With DFT-PBE, we obtain for monoclinic IrPt3Si4 [Pm] an electronic DOS in a window of about ±0.2 eV centered on the Fermi energy of 0.244 states/eV per atom.